DFT results

1. 2×1-reconstructed clean Si(001), neutral S atom on Si's site, lateral cell area of 2.36 nm²: r2SCAN+rVV10 (remark: includes a rearrangement of the surface; its electronic state is in doubt; the reference's carrier lies at the surface, so it depends on that one's depth) mean sulfur–host bond length in the third atomic layer between the dimer rows 2.35 Å